Relaxed structures from a DFT study of these cases:
- the reaction Ga(NMe2)2* + F* + HNMe2(g) → Ga(NMe2)3* + HF(g) at a top Ga atom (originally bonded to 3 N and 3 F) on GaN(0001), with three F for every four top Ga atoms
- the reaction Ga(NMe2)2* + F* + Ga(NMe2)3(g) → Ga(NMe2)3* + GaF(NMe2)2(g) at a top Ga atom (originally bonded to 3 N and 3 F) on GaN(0001), with three F for every four top Ga atoms
- a top Ga atom (originally bonded to 3 N and 3 F) carrying 2 NMe2 (the surface has 2 F fewer) on GaN(0001), with three F for every four top Ga atoms
- a top Ga atom (originally bonded to 3 N and 3 F) carrying 3 NMe2 (the surface has 3 F fewer) on GaN(0001), with three F for every four top Ga atoms

They can include metastable forms and reference structures, such as a clean host or a free molecule. Learned potentials proposed many of the starting structures, and made any amorphous part.

A slab (C6F9Ga64H30N67), relaxed in r2SCAN+rVV10 with the first 76 atoms held:
176
Lattice="12.7081 0 0 -6.3541 11.0056 0 0 0 30" pbc="T T F"
H 1.577 0.924 6
H 4.777 0.924 6
H 7.931 0.924 6
H 11.131 0.924 6
H 0 3.655 6
H 6.354 3.655 6
H -1.6 6.427 6
H 1.6 6.427 6
H 4.754 6.427 6
H 7.954 6.427 6
H -3.177 9.158 6
H 3.177 9.158 6
N 1.592 0.915 7.02
N 4.763 0.915 7.02
N 7.946 0.915 7.02
N 11.117 0.915 7.02
N 0 3.672 7.02
N 3.177 3.668 6.953
N 6.354 3.672 7.02
N 9.531 3.668 6.953
N -1.585 6.418 7.02
N 1.586 6.418 7.02
N 4.769 6.418 7.02
N 7.94 6.418 7.02
N -3.177 9.175 7.02
N 0 9.171 6.953
N 3.177 9.175 7.02
N 6.354 9.171 6.953
Ga 0 1.834 7.64
Ga 6.354 1.834 7.64
Ga 3.177 1.913 7.603
Ga 9.531 1.913 7.603
Ga -1.657 4.546 7.603
Ga 1.657 4.546 7.603
Ga 4.697 4.546 7.603
Ga 8.011 4.546 7.603
Ga -3.177 7.337 7.64
Ga 3.177 7.337 7.64
Ga 0 7.416 7.603
Ga 6.354 7.416 7.603
Ga -4.834 10.049 7.603
Ga -1.52 10.049 7.603
Ga 1.52 10.049 7.603
Ga 4.834 10.049 7.603
N 0 1.834 9.559
N 3.177 1.834 9.559
N 6.354 1.834 9.559
N 9.531 1.834 9.559
N -1.589 4.586 9.559
N 1.589 4.586 9.559
N 4.766 4.586 9.559
N 7.943 4.586 9.559
N -3.177 7.337 9.559
N 0 7.337 9.559
N 3.177 7.337 9.559
N 6.354 7.337 9.559
N -4.766 10.088 9.559
N -1.589 10.088 9.559
N 1.589 10.088 9.559
N 4.766 10.088 9.559
Ga 1.589 0.917 10.197
Ga 4.766 0.917 10.197
Ga 7.943 0.917 10.197
Ga 11.12 0.917 10.197
Ga 0 3.668 10.197
Ga 3.177 3.668 10.197
Ga 6.354 3.668 10.197
Ga 9.531 3.668 10.197
Ga -1.589 6.42 10.197
Ga 1.588 6.42 10.197
Ga 4.765 6.42 10.197
Ga 7.943 6.42 10.197
Ga -3.177 9.171 10.197
Ga 0 9.171 10.197
Ga 3.177 9.171 10.197
Ga 6.354 9.171 10.197
N 1.559 0.922 12.15
N 7.934 0.949 12.126
N 11.106 0.92 12.122
N -0.012 3.639 12.149
N 6.342 3.679 12.133
N 9.54 3.675 12.141
N -1.577 6.42 12.139
N 1.583 6.417 12.14
N 4.77 6.426 12.131
N 0.003 9.179 12.135
N 3.172 9.169 12.107
N 6.374 9.16 12.131
N 4.756 0.898 12.159
N 3.18 3.661 12.165
N 7.958 6.418 12.151
N -3.145 9.178 12.15
Ga 1.561 4.576 12.739
Ga 6.349 7.333 12.738
Ga 3.16 1.801 12.774
Ga 6.337 1.843 12.782
Ga 9.535 1.833 12.782
Ga -1.582 4.587 12.798
Ga 4.773 4.611 12.785
Ga 7.945 4.562 12.756
Ga -3.148 7.348 12.766
Ga 0.002 7.368 12.77
Ga 3.187 7.376 12.825
Ga -4.743 10.09 12.765
Ga 1.612 10.097 12.818
Ga 4.74 10.082 12.786
Ga -0.051 1.804 12.859
Ga -1.547 10.073 12.873
N 4.869 10.088 14.635
N 6.286 1.908 14.717
N 9.52 1.86 14.741
N 1.546 4.538 14.743
N -1.578 4.6 14.737
N 7.937 4.579 14.716
N 3.181 7.23 14.689
N -3.144 7.325 14.723
N 0.016 7.362 14.744
N -4.7 10.081 14.715
N 1.53 10.216 14.663
N -0.106 1.798 14.822
N 3.13 1.808 14.751
N 4.767 4.6 14.76
N 6.376 7.318 14.759
N -1.546 10.046 14.872
Ga 3.177 3.658 15.078
Ga 1.614 6.423 15.07
Ga 7.98 6.408 15.106
Ga 6.368 9.196 15.07
Ga 7.886 0.964 15.178
Ga 10.96 0.733 15.422
Ga 1.513 0.898 15.387
Ga 4.763 0.913 15.391
Ga -0.052 3.622 15.416
Ga 6.343 3.688 15.415
Ga 9.545 3.68 15.358
Ga -1.554 6.416 15.377
Ga 4.713 6.471 15.388
Ga -3.159 9.154 15.428
Ga 0.205 9.202 15.444
F 1.385 0.77 17.147
F 4.698 1.126 17.143
F 7.767 1.057 17.086
F 9.489 3.836 17.115
F -1.474 6.62 17.13
F -3.618 8.864 17.115
H 4.717 9.073 17.128
F 0.162 3.808 17.16
F 6.366 3.911 17.155
F 4.719 6.628 17.157
H 2.362 7.69 17.165
N 10.51 0.122 17.311
N 0.857 9.189 17.36
H 6.084 10.209 17.506
H 0.705 7.069 17.592
C 1.441 7.872 17.73
C 5.021 9.97 17.671
Ga 2.254 10.583 17.881
H 10.215 2.108 18.044
H -0.748 10.418 18.048
H -0.81 1.531 18.099
H -1.073 8.663 18.082
C 10.852 1.246 18.244
C -0.321 9.436 18.257
H 4.936 9.756 18.741
H 1.701 7.864 18.793
H 10.716 0.931 19.279
H -0.002 9.404 19.299
H 7.401 1.486 19.579
N 2.14 10.692 19.708
H 3.265 8.973 20.182
C 7.994 0.917 20.296
C 2.933 9.912 20.631
H 8.803 1.574 20.655
H 3.83 10.445 20.991
H 7.35 0.688 21.155
H 2.34 9.656 21.52

A slab (C6F9Ga64H30N67), relaxed in r2SCAN+rVV10 with the first 76 atoms held:
176
Lattice="12.7081 0 0 -6.3541 11.0056 0 0 0 30" pbc="T T F"
H 1.577 0.924 6
H 4.777 0.924 6
H 7.931 0.924 6
H 11.131 0.924 6
H 0 3.655 6
H 6.354 3.655 6
H -1.6 6.427 6
H 1.6 6.427 6
H 4.754 6.427 6
H 7.954 6.427 6
H -3.177 9.158 6
H 3.177 9.158 6
N 1.592 0.915 7.02
N 4.763 0.915 7.02
N 7.946 0.915 7.02
N 11.117 0.915 7.02
N 0 3.672 7.02
N 3.177 3.668 6.953
N 6.354 3.672 7.02
N 9.531 3.668 6.953
N -1.585 6.418 7.02
N 1.586 6.418 7.02
N 4.769 6.418 7.02
N 7.94 6.418 7.02
N -3.177 9.175 7.02
N 0 9.171 6.953
N 3.177 9.175 7.02
N 6.354 9.171 6.953
Ga 0 1.834 7.64
Ga 6.354 1.834 7.64
Ga 3.177 1.913 7.603
Ga 9.531 1.913 7.603
Ga -1.657 4.546 7.603
Ga 1.657 4.546 7.603
Ga 4.697 4.546 7.603
Ga 8.011 4.546 7.603
Ga -3.177 7.337 7.64
Ga 3.177 7.337 7.64
Ga 0 7.416 7.603
Ga 6.354 7.416 7.603
Ga -4.834 10.049 7.603
Ga -1.52 10.049 7.603
Ga 1.52 10.049 7.603
Ga 4.834 10.049 7.603
N 0 1.834 9.559
N 3.177 1.834 9.559
N 6.354 1.834 9.559
N 9.531 1.834 9.559
N -1.589 4.586 9.559
N 1.589 4.586 9.559
N 4.766 4.586 9.559
N 7.943 4.586 9.559
N -3.177 7.337 9.559
N 0 7.337 9.559
N 3.177 7.337 9.559
N 6.354 7.337 9.559
N -4.766 10.088 9.559
N -1.589 10.088 9.559
N 1.589 10.088 9.559
N 4.766 10.088 9.559
Ga 1.589 0.917 10.197
Ga 4.766 0.917 10.197
Ga 7.943 0.917 10.197
Ga 11.12 0.917 10.197
Ga 0 3.668 10.197
Ga 3.177 3.668 10.197
Ga 6.354 3.668 10.197
Ga 9.531 3.668 10.197
Ga -1.589 6.42 10.197
Ga 1.588 6.42 10.197
Ga 4.765 6.42 10.197
Ga 7.943 6.42 10.197
Ga -3.177 9.171 10.197
Ga 0 9.171 10.197
Ga 3.177 9.171 10.197
Ga 6.354 9.171 10.197
N 7.943 0.94 12.125
N 11.106 0.919 12.122
N -0.018 3.639 12.146
N 3.172 3.661 12.148
N 6.337 3.677 12.147
N 9.537 3.673 12.142
N -1.575 6.419 12.14
N 1.589 6.413 12.145
N 4.764 6.428 12.129
N 7.961 6.424 12.147
N -3.143 9.18 12.148
N 0.002 9.177 12.137
N 3.174 9.162 12.113
N 6.376 9.168 12.126
N 1.569 0.931 12.152
N 4.747 0.9 12.163
Ga 6.339 1.816 12.744
Ga 7.953 4.575 12.718
Ga 6.343 7.34 12.722
Ga 3.158 1.83 12.823
Ga 9.542 1.831 12.783
Ga -1.581 4.586 12.799
Ga 1.566 4.562 12.77
Ga 4.728 4.613 12.779
Ga -3.139 7.354 12.76
Ga 0.011 7.361 12.776
Ga 3.183 7.371 12.847
Ga -4.739 10.1 12.76
Ga 1.613 10.085 12.818
Ga 4.739 10.083 12.788
Ga -0.045 1.805 12.855
Ga -1.548 10.075 12.873
N 4.859 10.086 14.641
N 6.301 1.88 14.706
N 9.525 1.861 14.743
N 1.528 4.52 14.727
N -1.608 4.6 14.739
N 4.751 4.605 14.748
N 7.933 4.598 14.718
N 3.18 7.214 14.723
N -3.139 7.329 14.718
N 6.377 7.333 14.716
N -4.696 10.083 14.709
N 1.528 10.206 14.664
N -0.104 1.793 14.814
N 3.137 1.831 14.779
N 0.023 7.356 14.751
N -1.542 10.049 14.874
Ga 6.321 3.692 15.089
Ga 1.612 6.381 15.087
Ga 7.974 6.444 15.083
Ga 6.371 9.205 15.055
Ga 7.91 0.947 15.182
Ga 10.98 0.736 15.428
Ga 1.526 0.908 15.385
Ga 4.737 0.914 15.398
Ga -0.052 3.624 15.402
Ga 3.146 3.671 15.398
Ga 9.545 3.673 15.373
Ga -1.55 6.416 15.377
Ga 4.729 6.466 15.39
Ga -3.158 9.159 15.423
Ga 0.203 9.194 15.448
F 1.343 0.709 17.136
F 4.86 1.14 17.147
F 7.767 1.071 17.083
F 9.19 3.803 17.105
F 3.172 4.03 17.12
F -1.51 6.614 17.132
F 5.069 6.592 17.13
H 2.374 7.683 17.132
F -3.58 8.874 17.119
H 4.693 9.089 17.133
F -0.114 3.772 17.158
N 10.492 0.138 17.314
N 0.869 9.172 17.37
H 0.722 7.046 17.551
H 6.049 10.208 17.573
C 1.458 7.847 17.707
C 4.981 9.977 17.699
Ga 2.242 10.589 17.886
H 10.236 2.142 18.014
H -0.804 1.525 18.096
H -1.053 8.632 18.102
H -0.726 10.387 18.101
C 10.85 1.269 18.234
C -0.299 9.401 18.285
H 1.72 7.805 18.768
H 4.848 9.758 18.764
H 10.687 0.972 19.271
H 0.027 9.344 19.325
H 7.736 1.706 19.543
N 2.174 10.765 19.7
H 3.03 8.901 20.19
C 8.046 0.986 20.303
C 2.619 9.793 20.669
H 8.821 1.465 20.92
H 7.179 0.794 20.951
H 1.8 9.467 21.328
H 3.409 10.201 21.318

A slab (C6F9Ga64H30N67), relaxed in r2SCAN+rVV10 with the first 76 atoms held:
176
Lattice="12.7081 0 0 -6.3541 11.0056 0 0 0 30" pbc="T T F"
H 1.577 0.924 6
H 4.777 0.924 6
H 7.931 0.924 6
H 11.131 0.924 6
H 0 3.655 6
H 6.354 3.655 6
H -1.6 6.427 6
H 1.6 6.427 6
H 4.754 6.427 6
H 7.954 6.427 6
H -3.177 9.158 6
H 3.177 9.158 6
N 1.592 0.915 7.02
N 4.763 0.915 7.02
N 7.946 0.915 7.02
N 11.117 0.915 7.02
N 0 3.672 7.02
N 3.177 3.668 6.953
N 6.354 3.672 7.02
N 9.531 3.668 6.953
N -1.585 6.418 7.02
N 1.586 6.418 7.02
N 4.769 6.418 7.02
N 7.94 6.418 7.02
N -3.177 9.175 7.02
N 0 9.171 6.953
N 3.177 9.175 7.02
N 6.354 9.171 6.953
Ga 0 1.834 7.64
Ga 6.354 1.834 7.64
Ga 3.177 1.913 7.603
Ga 9.531 1.913 7.603
Ga -1.657 4.546 7.603
Ga 1.657 4.546 7.603
Ga 4.697 4.546 7.603
Ga 8.011 4.546 7.603
Ga -3.177 7.337 7.64
Ga 3.177 7.337 7.64
Ga 0 7.416 7.603
Ga 6.354 7.416 7.603
Ga -4.834 10.049 7.603
Ga -1.52 10.049 7.603
Ga 1.52 10.049 7.603
Ga 4.834 10.049 7.603
N 0 1.834 9.559
N 3.177 1.834 9.559
N 6.354 1.834 9.559
N 9.531 1.834 9.559
N -1.589 4.586 9.559
N 1.589 4.586 9.559
N 4.766 4.586 9.559
N 7.943 4.586 9.559
N -3.177 7.337 9.559
N 0 7.337 9.559
N 3.177 7.337 9.559
N 6.354 7.337 9.559
N -4.766 10.088 9.559
N -1.589 10.088 9.559
N 1.589 10.088 9.559
N 4.766 10.088 9.559
Ga 1.589 0.917 10.197
Ga 4.766 0.917 10.197
Ga 7.943 0.917 10.197
Ga 11.12 0.917 10.197
Ga 0 3.668 10.197
Ga 3.177 3.668 10.197
Ga 6.354 3.668 10.197
Ga 9.531 3.668 10.197
Ga -1.589 6.42 10.197
Ga 1.588 6.42 10.197
Ga 4.765 6.42 10.197
Ga 7.943 6.42 10.197
Ga -3.177 9.171 10.197
Ga 0 9.171 10.197
Ga 3.177 9.171 10.197
Ga 6.354 9.171 10.197
N 7.942 0.948 12.125
N 11.106 0.922 12.123
N -0.013 3.64 12.147
N 3.179 3.665 12.148
N 6.337 3.683 12.133
N 9.536 3.677 12.142
N -1.578 6.423 12.14
N 1.587 6.41 12.142
N 4.764 6.423 12.129
N 7.959 6.417 12.15
N 0.01 9.171 12.134
N 3.174 9.164 12.109
N 6.375 9.164 12.128
N 1.562 0.925 12.154
N 4.753 0.901 12.176
N -3.149 9.175 12.151
Ga 6.354 1.854 12.749
Ga 6.341 7.331 12.727
Ga 3.144 1.84 12.783
Ga 9.542 1.84 12.784
Ga -1.581 4.588 12.797
Ga 1.573 4.562 12.77
Ga 4.752 4.607 12.819
Ga 7.939 4.563 12.758
Ga -3.149 7.343 12.769
Ga 0.011 7.353 12.772
Ga 3.186 7.369 12.838
Ga -4.747 10.094 12.767
Ga -1.545 10.053 12.829
Ga 1.62 10.095 12.811
Ga 4.738 10.084 12.785
Ga -0.049 1.81 12.859
N 4.862 10.098 14.635
N 6.296 1.909 14.714
N 9.523 1.869 14.748
N 1.544 4.518 14.732
N -1.591 4.608 14.73
N 7.927 4.578 14.722
N 3.171 7.239 14.713
N -3.148 7.332 14.733
N 6.375 7.325 14.728
N 0.023 7.356 14.747
N -4.704 10.077 14.72
N 1.529 10.225 14.653
N -0.096 1.8 14.824
N 3.138 1.819 14.766
N 4.76 4.604 14.755
N -1.533 10.037 14.872
Ga 4.754 0.904 15.088
Ga 1.618 6.382 15.071
Ga 7.968 6.41 15.084
Ga 6.356 9.193 15.057
Ga 7.903 0.964 15.182
Ga 10.977 0.747 15.42
Ga 1.52 0.902 15.392
Ga -0.046 3.635 15.413
Ga 3.174 3.686 15.391
Ga 6.315 3.714 15.414
Ga 9.543 3.692 15.371
Ga -1.552 6.415 15.383
Ga 4.713 6.461 15.386
Ga -3.166 9.153 15.425
Ga 0.245 9.176 15.439
F 7.733 1.029 17.086
F 3.151 3.701 17.145
F 9.439 3.853 17.124
F -1.499 6.684 17.13
F 4.901 6.717 17.134
H 4.737 9.091 17.133
F 1.433 0.733 17.151
F 6.373 3.611 17.163
F -0.066 3.803 17.166
F -3.438 9.016 17.164
N 10.52 0.14 17.311
H 2.313 7.65 17.267
N 0.862 9.209 17.362
H 6.094 10.234 17.523
H 0.628 7.102 17.661
C 5.032 9.989 17.679
C 1.384 7.884 17.8
H -0.716 10.523 17.935
Ga 2.282 10.584 17.881
H 10.222 2.13 18.039
H -0.805 1.556 18.095
H -1.111 8.789 18.052
C 10.858 1.268 18.241
C -0.33 9.537 18.207
H 4.937 9.775 18.747
H 1.614 7.909 18.869
H 10.724 0.954 19.277
H -0.045 9.567 19.259
H 7.507 1.556 19.558
N 2.146 10.704 19.709
H 3.229 8.959 20.196
C 8.056 0.956 20.285
C 2.925 9.912 20.636
H 8.893 1.569 20.655
H 3.837 10.426 20.983
H 7.388 0.766 21.135
H 2.331 9.683 21.532

A slab (C6F9Ga64H30N67), relaxed in r2SCAN+rVV10 with the first 76 atoms held:
176
Lattice="12.7081 0 0 -6.3541 11.0056 0 0 0 30" pbc="T T F"
H 1.577 0.924 6
H 4.777 0.924 6
H 7.931 0.924 6
H 11.131 0.924 6
H 0 3.655 6
H 6.354 3.655 6
H -1.6 6.427 6
H 1.6 6.427 6
H 4.754 6.427 6
H 7.954 6.427 6
H -3.177 9.158 6
H 3.177 9.158 6
N 1.592 0.915 7.02
N 4.763 0.915 7.02
N 7.946 0.915 7.02
N 11.117 0.915 7.02
N 0 3.672 7.02
N 3.177 3.668 6.953
N 6.354 3.672 7.02
N 9.531 3.668 6.953
N -1.585 6.418 7.02
N 1.586 6.418 7.02
N 4.769 6.418 7.02
N 7.94 6.418 7.02
N -3.177 9.175 7.02
N 0 9.171 6.953
N 3.177 9.175 7.02
N 6.354 9.171 6.953
Ga 0 1.834 7.64
Ga 6.354 1.834 7.64
Ga 3.177 1.913 7.603
Ga 9.531 1.913 7.603
Ga -1.657 4.546 7.603
Ga 1.657 4.546 7.603
Ga 4.697 4.546 7.603
Ga 8.011 4.546 7.603
Ga -3.177 7.337 7.64
Ga 3.177 7.337 7.64
Ga 0 7.416 7.603
Ga 6.354 7.416 7.603
Ga -4.834 10.049 7.603
Ga -1.52 10.049 7.603
Ga 1.52 10.049 7.603
Ga 4.834 10.049 7.603
N 0 1.834 9.559
N 3.177 1.834 9.559
N 6.354 1.834 9.559
N 9.531 1.834 9.559
N -1.589 4.586 9.559
N 1.589 4.586 9.559
N 4.766 4.586 9.559
N 7.943 4.586 9.559
N -3.177 7.337 9.559
N 0 7.337 9.559
N 3.177 7.337 9.559
N 6.354 7.337 9.559
N -4.766 10.088 9.559
N -1.589 10.088 9.559
N 1.589 10.088 9.559
N 4.766 10.088 9.559
Ga 1.589 0.917 10.197
Ga 4.766 0.917 10.197
Ga 7.943 0.917 10.197
Ga 11.12 0.917 10.197
Ga 0 3.668 10.197
Ga 3.177 3.668 10.197
Ga 6.354 3.668 10.197
Ga 9.531 3.668 10.197
Ga -1.589 6.42 10.197
Ga 1.588 6.42 10.197
Ga 4.765 6.42 10.197
Ga 7.943 6.42 10.197
Ga -3.177 9.171 10.197
Ga 0 9.171 10.197
Ga 3.177 9.171 10.197
Ga 6.354 9.171 10.197
N 11.117 0.916 12.129
N 7.929 0.955 12.134
N 0.003 3.628 12.137
N 3.184 3.66 12.146
N 6.327 3.683 12.122
N 9.554 3.655 12.109
N 1.573 6.413 12.142
N 4.761 6.432 12.125
N 7.948 6.423 12.125
N 0.006 9.18 12.143
N 3.17 9.174 12.112
N 6.38 9.162 12.136
N 1.572 0.923 12.167
N 4.762 0.907 12.172
N -1.596 6.431 12.168
N -3.148 9.167 12.17
Ga -1.572 4.561 12.727
Ga 7.955 4.564 12.674
Ga 6.344 7.325 12.75
Ga 3.168 1.83 12.823
Ga 9.542 1.823 12.774
Ga 6.335 1.864 12.795
Ga 1.585 4.557 12.758
Ga 4.746 4.618 12.803
Ga -3.204 7.34 12.792
Ga 0.011 7.371 12.756
Ga 3.182 7.373 12.825
Ga -4.742 10.094 12.784
Ga 1.616 10.105 12.823
Ga 4.745 10.076 12.793
Ga -0.037 1.802 12.871
Ga -1.549 10.083 12.871
N 8.002 4.54 14.558
N 4.876 10.091 14.648
N 9.54 1.848 14.741
N 1.556 4.518 14.707
N -1.57 4.573 14.667
N 3.147 7.241 14.685
N 6.371 7.315 14.729
N 1.516 10.244 14.67
N 3.149 1.828 14.778
N 6.297 1.973 14.775
N 4.759 4.639 14.755
N -3.227 7.276 14.814
N -0.004 7.355 14.81
N -4.693 10.069 14.76
N -0.089 1.811 14.858
N -1.541 10.053 14.858
Ga -1.592 6.386 15.099
Ga 1.619 6.369 15.08
Ga 6.366 9.172 15.063
Ga 7.889 0.992 15.186
Ga 9.551 3.674 15.28
Ga 6.38 3.83 15.275
Ga 7.861 6.283 15.302
Ga 10.985 0.736 15.427
Ga 1.55 0.911 15.405
Ga 4.758 0.935 15.404
Ga -0.016 3.651 15.401
Ga 3.186 3.678 15.377
Ga 4.698 6.503 15.407
Ga -3.143 9.151 15.44
Ga 0.193 9.237 15.455
F 6.845 5.258 16.66
F 9.44 4.062 17.015
H 2.479 7.795 17.03
F 7.806 1.12 17.105
F 3.156 3.935 17.12
F -0.123 4.235 17.08
F 4.674 6.935 17.137
F 1.395 0.769 17.167
F 4.866 0.992 17.171
F -3.23 8.836 17.186
N 10.511 0.204 17.33
H 4.784 9.164 17.276
N 0.904 9.194 17.359
H 0.899 7.052 17.508
C 1.583 7.904 17.646
H 6.1 10.362 17.62
C 5.045 10.098 17.776
H 10.201 2.247 17.893
Ga 2.283 10.631 17.887
H -0.829 1.664 18.045
C 10.825 1.401 18.179
H -0.947 8.537 18.176
H -0.732 10.296 18.17
C -0.223 9.344 18.327
H 1.893 7.858 18.694
H 4.929 9.948 18.854
H 10.647 1.171 19.231
H 0.149 9.29 19.352
H 7.485 1.558 19.604
N 2.256 10.784 19.716
H 3.281 8.999 20.178
C 7.737 0.772 20.317
C 2.599 9.721 20.633
H 6.793 0.34 20.683
H 1.72 9.164 21.001
H 8.237 1.245 21.173
H 3.104 10.13 21.519

A slab (C6F9Ga64H30N67), relaxed in r2SCAN+rVV10 with the first 76 atoms held:
176
Lattice="12.7081 0 0 -6.3541 11.0056 0 0 0 30" pbc="T T F"
H 1.577 0.924 6
H 4.777 0.924 6
H 7.931 0.924 6
H 11.131 0.924 6
H 0 3.655 6
H 6.354 3.655 6
H -1.6 6.427 6
H 1.6 6.427 6
H 4.754 6.427 6
H 7.954 6.427 6
H -3.177 9.158 6
H 3.177 9.158 6
N 1.592 0.915 7.02
N 4.763 0.915 7.02
N 7.946 0.915 7.02
N 11.117 0.915 7.02
N 0 3.672 7.02
N 3.177 3.668 6.953
N 6.354 3.672 7.02
N 9.531 3.668 6.953
N -1.585 6.418 7.02
N 1.586 6.418 7.02
N 4.769 6.418 7.02
N 7.94 6.418 7.02
N -3.177 9.175 7.02
N 0 9.171 6.953
N 3.177 9.175 7.02
N 6.354 9.171 6.953
Ga 0 1.834 7.64
Ga 6.354 1.834 7.64
Ga 3.177 1.913 7.603
Ga 9.531 1.913 7.603
Ga -1.657 4.546 7.603
Ga 1.657 4.546 7.603
Ga 4.697 4.546 7.603
Ga 8.011 4.546 7.603
Ga -3.177 7.337 7.64
Ga 3.177 7.337 7.64
Ga 0 7.416 7.603
Ga 6.354 7.416 7.603
Ga -4.834 10.049 7.603
Ga -1.52 10.049 7.603
Ga 1.52 10.049 7.603
Ga 4.834 10.049 7.603
N 0 1.834 9.559
N 3.177 1.834 9.559
N 6.354 1.834 9.559
N 9.531 1.834 9.559
N -1.589 4.586 9.559
N 1.589 4.586 9.559
N 4.766 4.586 9.559
N 7.943 4.586 9.559
N -3.177 7.337 9.559
N 0 7.337 9.559
N 3.177 7.337 9.559
N 6.354 7.337 9.559
N -4.766 10.088 9.559
N -1.589 10.088 9.559
N 1.589 10.088 9.559
N 4.766 10.088 9.559
Ga 1.589 0.917 10.197
Ga 4.766 0.917 10.197
Ga 7.943 0.917 10.197
Ga 11.12 0.917 10.197
Ga 0 3.668 10.197
Ga 3.177 3.668 10.197
Ga 6.354 3.668 10.197
Ga 9.531 3.668 10.197
Ga -1.589 6.42 10.197
Ga 1.588 6.42 10.197
Ga 4.765 6.42 10.197
Ga 7.943 6.42 10.197
Ga -3.177 9.171 10.197
Ga 0 9.171 10.197
Ga 3.177 9.171 10.197
Ga 6.354 9.171 10.197
N 7.937 0.917 12.138
N 11.137 0.92 12.14
N 3.16 3.647 12.13
N -0.018 3.652 12.149
N 6.348 3.66 12.096
N 9.525 3.66 12.112
N -1.584 6.41 12.132
N 4.775 6.421 12.146
N 7.945 6.437 12.102
N -3.168 9.213 12.14
N -0.004 9.154 12.146
N 3.194 9.158 12.147
N 1.572 0.915 12.182
N 4.761 0.935 12.161
N 1.591 6.441 12.166
N 6.371 9.168 12.152
Ga 9.547 1.823 12.735
Ga 1.579 4.584 12.738
Ga 4.76 4.565 12.726
Ga 7.93 4.593 12.674
Ga -3.173 7.364 12.69
Ga 3.157 1.826 12.83
Ga 6.354 1.855 12.78
Ga -1.616 4.573 12.761
Ga -0.018 7.339 12.806
Ga 6.365 7.344 12.773
Ga -4.773 10.087 12.848
Ga -1.556 10.106 12.814
Ga 1.609 10.055 12.831
Ga -0.01 1.825 12.859
Ga 3.209 7.36 12.889
Ga 4.764 10.081 12.864
N 4.788 4.462 14.628
N 7.922 4.625 14.557
N -3.176 7.377 14.581
N 9.537 1.842 14.697
N -1.692 4.554 14.715
N 1.552 4.56 14.674
N 1.5 10.126 14.701
N 4.931 10.172 14.72
N 3.143 1.831 14.818
N 6.372 1.921 14.755
N 3.252 7.151 14.815
N -0.059 7.287 14.848
N 6.408 7.295 14.767
N -1.554 10.131 14.768
N -0.005 1.891 14.874
N -4.722 10.063 14.857
Ga 7.937 0.892 15.082
Ga 4.844 6.264 15.236
Ga 1.615 6.402 15.151
Ga 8.04 6.378 15.235
Ga 3.171 3.702 15.308
Ga 9.384 3.667 15.286
Ga -0.048 3.757 15.318
Ga -1.731 6.376 15.322
Ga -3.092 9.152 15.301
Ga 11.08 0.886 15.354
Ga 4.802 0.961 15.362
Ga 6.43 3.756 15.378
Ga 6.315 9.134 15.359
Ga 0.061 9.194 15.432
Ga 1.571 0.902 15.482
F -3.293 5.791 16.605
F 8.163 3.167 16.694
F 6.173 5.251 16.658
H 4.033 8.696 16.873
F 3.221 4.317 16.996
F -0.133 4.564 16.956
F -2.64 8.543 16.951
H 3.021 10.33 16.98
F 4.965 1.289 17.114
F 0.272 9.147 17.194
N 10.851 0.832 17.355
N 6.094 8.985 17.356
N 1.388 0.781 17.495
H 8.748 0.887 17.564
H 0.862 2.869 17.645
H 4.854 7.279 17.565
C 4.76 8.372 17.615
C 9.56 0.154 17.659
H -3.777 10.013 17.714
H -1.041 2.766 17.798
H -4.594 8.376 17.782
H 9.903 2.655 17.891
H 6.896 7.1 17.886
Ga 6.072 10.848 17.976
H 3.401 0.502 18.126
C 1.465 2.121 18.149
C 10.839 2.129 18.09
H 2.499 2.463 18.135
C 7.095 8.156 18.087
C -3.904 10.981 18.177
H 4.408 8.596 18.626
H 3.176 10.804 18.693
H 1.134 2.048 19.189
H 10.899 1.951 19.167
H 7.008 8.314 19.165
H -4.176 10.837 19.227
F 5.975 10.803 19.74
